{"formula": "rutile TiO2", "sg": "P42/mnm", "case": "interstitial H, charge 0, spin 1/2, about C1 symmetry, nucleus: Ti with 6 O at 1.91 to 2.00 Å, 3.5 Å from the atom with the most spin", "xc": "DD-PBE0 on HSE06 geometries", "remark": "hardly checked against measurements for such a metal; much of the isotropic part may be the PAW potential's error; the orbital term is left out, and may be large", "isotropic ⁴⁷Ti hyperfine coupling a [MHz]": -3.12}
{"formula": "tetragonal strontium titanium trioxide", "sg": "I4/mcm", "case": "nearest-neighbor V_Ti–V_O pair, charge -1, spin 1/2, on the O site with 4 Sr and 2 Ti at a mean 2.49 Å, about C1 symmetry, nucleus: Ti with 6 O at 1.84 to 2.03 Å, 2.0 Å from the atom with the most spin", "xc": "PBEsol on HSE06 geometries", "remark": "this charge is never the stable one; some of the distortion may be the host's own", "isotropic ⁴⁷Ti hyperfine coupling a [MHz]": 3.63, "axial ⁴⁷Ti hyperfine coupling b (A∥ = a + 2b) [MHz]": -0.58, "quadrupole coupling eQVzz/h of ⁴⁷Ti [MHz]": -20.1, "net spin on the atom (in its Voronoi cell) [electrons]": -0.026}